First-principles data

compound, space group, case, functional, remark, defect formation energy [eV]
Y8P3S4, No. 12, "neutral hydrogen at an interstitial site, 30-atom supercell, referenced to the pure elements", DFT-LDA, doubtful: it includes the strain energy of another functional's geometry, -0.68
ScCu9Al2, C2/m, "neutral Cu vacancy (7-fold site), 36-atom cell, from the pure elements", GGA-PBEsol, doubtful: a label or description may not fit the structure that was computed, 0.41
RhCo2, No. 227, "neutral rhodium vacancy, 24-atom simulation cell, Co-rich chemical potentials", optPBE-vdW, doubtful: it includes the strain energy of another functional's geometry, 2.26
K4AuCuAs2, No. 12, "neutral potassium vacancy, 32-atom supercell, referenced to the pure elements", r²SCAN+SOC, doubtful: it includes the strain energy of another functional's geometry, 1.40
Hf2Zr2MoC5, No. 160, "neutral carbon vacancy (site 4 of 5), 30-atom supercell, referenced to the pure elements", r²SCAN+D3(BJ)-ATM, -, -0.31
RuPtGa2, No. 123, "neutral ruthenium vacancy, 32-atom supercell, referenced to the pure elements", GGA-PBEsol, -, 0.77
Sc4Pd2Al, No. 166, "neutral palladium vacancy, 28-atom supercell, referenced to the pure elements", r²SCAN, -, 2.77
ScCo2In, No. 123, "neutral cobalt vacancy, 32-atom supercell, referenced to the pure elements", r²SCAN, -, 0.38
ordered InP0.5As0.5, No. 25, "neutral antisite indium on the phosphorus sublattice (site 2 of 3), 32-atom supercell, referenced to the pure elements", BEEF-vdW, doubtful: it includes the strain energy of another functional's geometry, 2.59
Ca2IrRh3, No. 166, "neutral antisite rhodium on the iridium sublattice, 24-atom supercell, referenced to the pure elements", revTPSS, doubtful: it includes the strain energy of another functional's geometry, 0.08
Co2PtNi, I4/mmm, "neutral Pt vacancy, 36-atom cell, from the pure elements", r²SCAN, -, 2.48
LaScGa2, No. 123, "neutral lanthanum vacancy, 32-atom supercell, referenced to the pure elements", GGA-PBEsol, -, 1.82
Y3Fe4Si4, No. 217, "neutral antisite yttrium on the iron sublattice, 33-atom supercell, referenced to the pure elements", GGA-PBEsol, -, 3.39
ScAl5N6, No. 156, "neutral aluminum vacancy (site 4 of 5), 48-atom supercell, referenced to the pure elements", GGA-PBEsol, doubtful, 9.15
Ca2AgCu4As3, No. 115, "neutral calcium vacancy, 30-atom supercell, referenced to the pure elements", r²SCAN, -, 3.25
Cs2U2O7, C2/m, "neutral U vacancy, 33-atom cell, from the pure elements", MACE-MPA-0+D3(BJ) (machine-learned potential), -, 13.78
HfZr2NbTe8, No. 2, "neutral antisite tellurium on the zirconium sublattice, 24-atom supercell, referenced to the pure elements", optB88-vdW, -, 3.90
CsLaCdTe3, No. 63, "neutral lanthanum vacancy, 36-atom supercell, referenced to the pure elements", rSCAN, doubtful: it includes the strain energy of another functional's geometry, 7.25
Sr3AlO, No. 221, "neutral oxygen vacancy, 40-atom supercell, referenced to the pure elements", MACE-MPA-0 (machine-learned potential), -, 6.23
InGa3AsSb3, No. 160, "neutral hydrogen at an interstitial site, 32-atom supercell, referenced to the pure elements", optB88-vdW, doubtful: it includes the strain energy of another functional's geometry, 1.26
cotunnite-type CaH2, No. 62, "neutral helium at an interstitial site, 24-atom simulation cell, Ca-rich chemical potentials", BLYP, doubtful: it includes the strain energy of another functional's geometry, 1.47
LaPtSb, P63mc, "neutral Sb vacancy, 24-atom cell, from the pure elements", optB88-vdW, doubtful: it includes the strain energy of another functional's geometry, 2.76
Ir2CoPt, No. 160, "neutral cobalt vacancy, 36-atom supercell, referenced to the pure elements", GGA-PBEsol, -, 1.63
La4SnSb2, No. 122, "neutral antisite tin on the antimony sublattice, 28-atom supercell, referenced to the pure elements", PET-OMAD-S (machine-learned potential), -, 0.71
Ru4Zn2GaGe, P4/mmm, "neutral Ru-on-Ge antisite, 32-atom cell, from the pure elements", r²SCAN+SOC, doubtful: it includes the strain energy of another functional's geometry, 1.82
Zr2Co2Au, No. 127, "neutral zirconium vacancy, 30-atom supercell, referenced to the pure elements", r²SCAN, "doubtful: the cells may be in different spin or electronic states, so their differences needn't come from the stated change", 2.18
LaPt4Zn6, No. 187, "neutral platinum vacancy (10-fold site), 33-atom supercell, referenced to the pure elements", optB88-vdW, doubtful: it includes the strain energy of another functional's geometry, 1.89
La2Ru2Al, No. 71, "neutral aluminum vacancy, 35-atom supercell, referenced to the pure elements", r²SCAN+rVV10, -, 2.68
TaTi3C4, No. 221, "neutral carbon self-interstitial, 32-atom supercell, referenced to the pure elements", rMS-RPBEl, doubtful: it includes the strain energy of another functional's geometry, 4.24
MnFe3Ni4, P2/m, "neutral Mn-on-Ni antisite (next to 8 Fe and 4 Ni), 32-atom cell, from the pure elements", MACE-MPA-0 (machine-learned potential), -, 0.46
Pb5S4Te, Immm, "neutral S vacancy (site 2 of 2), 30-atom cell, from the pure elements", r²SCAN+rVV10, -, 2.65
Ti2Pt2NiCuZn2, P-4m2, "neutral Ni vacancy, 32-atom cell, from the pure elements", HSE, doubtful: it includes the strain energy of another functional's geometry, 0.50